Simulation summary

According to HSE06, Si dangling bond with two Si and one O back bonds near the Si(001)/Al₂O₃ interface (0.6 Å into the Si from interface 2, the lower (001) face of Si against Al2O3, total charge 0, reaction: Si-H + H′2 → Si-H′ + HH′) (remark: one path at one site in one model; this method missed its lab check) has an energy of the initial state relative to the neutral passivated site alone and H2 in the gas of 0.25 eV, an energy of the transition state relative to the neutral passivated site alone and H2 in the gas of 2.29 eV and an energy of the final state relative to the neutral passivated site alone and H2 in the gas of 0.23 eV.
At the r2SCAN+rVV10 level, a near-interface O dangling bond back-bonded to two Al for amorphous Al₂O₃ on monolayer WSe₂ (1.3 Å into the amorphous Al2O3 from interface 1, total charge 0, reaction: O-H + H′2 → O-H′ + HH′) (remark: one path at one site in one model; not checked against measurements) shows an energy of the initial state relative to the neutral passivated site alone and H2 in the gas of 0.39 eV, an energy of the transition state relative to the neutral passivated site alone and H2 in the gas of 1.18 eV and an energy of the final state relative to the neutral passivated site alone and H2 in the gas of 0.39 eV.
At the HSE06+D3(BJ) level, an O dangling bond (backed by three Hf) near the interface of amorphous HfO₂ on monolayer WS₂ (1.8 Å into the amorphous HfO2 from interface 1, total charge 0, reaction: O-H + H′2 → O-H′ + HH′) (remark: one path at one site in one model; an end point may not be fully relaxed; the path dips below its start; not checked against measurements) shows an energy of the initial state relative to the neutral passivated site alone and H2 in the gas of -0.07 eV.